Zn2GeSiP4 (I-4), (211) surface
functional: r2SCAN
specific surface energy: 1.02 J/m2

monoclinic Bi5Fe2O12 (C2/m), (11-1)-oriented surface
functional: r2SCAN
specific surface energy: 0.29 J/m2

trigonal Sm3Mg2Al (P-3m1), (10-13)-oriented surface
functional: r2SCAN
specific surface energy: 1.08 J/m2

cubic Ga4GeS4 (Pa-3), (100)-oriented surface
functional: r2SCAN
specific surface energy: 0.73 J/m2

cubic VPt3 (Pm-3m), (110)-oriented surface
functional: r2SCAN
specific surface energy: 2.32 J/m2

tetragonal FePd6Au (P4/mmm), (001)-oriented surface
functional: r2SCAN
specific surface energy: 1.49 J/m2

MnCoCuGe2 (Pmma), (013) surface
functional: PBEsol
specific surface energy: 1.80 J/m2

tetragonal Ni2B (I4/mcm), (112)-oriented surface, no spin
functional: r2SCAN
specific surface energy: 2.51 J/m2

orthorhombic perovskite CaTiO3, (121)-oriented surface
functional: r2SCAN
specific surface energy: 1.17 J/m2

tetragonal Mo3B2 (P4/mbm), (221)-oriented surface
functional: r2SCAN
specific surface energy: 3.07 J/m2

zincblende CdSe, (110)-oriented surface
functional: r2SCAN
specific surface energy: 0.37 J/m2

rhombohedral Fe4AlSi3 (R3), (0001)-oriented surface
functional: r2SCAN
specific surface energy: 2.30 J/m2

trigonal KScSiO4 (P31c), (10-10)-oriented surface
functional: r2SCAN
remark: may be polar
specific surface energy: 1.47 J/m2

monoclinic SnI2Cl2 (C2/c), (310)-oriented surface
functional: r²SCAN+rVV10
specific surface energy: 0.12 J/m2

CsCl-type MgAu, (211)-oriented surface
functional: r2SCAN
specific surface energy: 1.03 J/m2

B2 CaTe, (100)-oriented surface
functional: r2SCAN
specific surface energy: 0.14 J/m2